With HSE06, we obtain for a (001)-oriented surface of BaPd8P2 (C2/m) (22.5 Å thick film) (remark: doubtful: it includes the strain energy of another functional's geometry) a surface energy per unit area of 1.04 J/m2. With r2SCAN+SOC, we obtain for a neutral Au vacancy in PtPd3Au2 (P4/mmm) (24-atom cell) a near-Fermi-level density of states (DOS, window half-width ≈ 0.4 eV) of 1.082 states/eV per atom.